Computed values

- BN$_{3}$Zr$_{4}$ (space group Pm$\bar{3}$m): linear response in r²SCAN λ 0.61
- Al$_{3}$V$_{2}$ (space group P4/m), spin-orbit: if heavy: linear response in r²SCAN λ 0.45
- Al$_{5}$Si (space group P4/mmm), spin-orbit: if heavy: linear response in r²SCAN λ 0.72
- Ag$_{5}$Al$_{6}$ (space group C2/m): linear response in r²SCAN λ 0.39
- LiSc4O5 (space group I4/m): linear response in r²SCAN λ 0.46
- Mo$_{5}$Nb$_{6}$Ru (space group Immm): linear response in r²SCAN λ 0.30
- Nb$_{4}$Si$_{5}$V$_{2}$ (space group Ibam): linear response in PBEsol λ 0.56
- NaCl-type thulium monosulphide: linear response in r²SCAN λ 0.75
- SiTc$_{2}$ (space group Pnma), spin-orbit: if heavy: linear response in r²SCAN λ 0.85
- hexagonal vanadium diboride: linear response in r²SCAN λ 0.32
- Er5As4Se (space group Immm): linear response in r²SCAN λ 0.16
- AgMg$_{2}$Sc$_{2}$ (space group I4/mmm): linear response in r²SCAN λ 0.39